Simulation summary

Task: estimate the LDA result for tetragonal (P42/nmc) ZrO2 with Al on 12.5% of the cation sites and compensating vacancies on 3.12% of the O sites, with the dopants filling adjacent cation planes in turn, normal to the polar phase's c axis (stress-free, Zr28Al4O62 cell) (remark: the same calculation in r2SCAN+rVV10 missed its lab check; the cell is held, and may deform if free; functionals disagree widely).
Answer: mean static dielectric constant at fixed strain 44.0, smallest principal component of the clamped static dielectric tensor 21.7, intermediate principal value of the clamped static dielectric tensor 45.5 and largest principal static dielectric constant at fixed strain 64.9

Task: estimate the HSE06 result for vacancy-compensated Gd-doped Hf0.25Zr0.75O2 (monoclinic, P21/c) with 6.25% Gd on cation sites and 1.56% vacancies on O sites (zero external stress, random alloy modelled by one Zr23Hf7Gd2O63 SQS).
Answer: mean static dielectric constant at fixed strain 18.6, smallest principal component of the clamped static dielectric tensor 16.1, intermediate principal value of the clamped static dielectric tensor 19.1 and largest principal static dielectric constant at fixed strain 20.7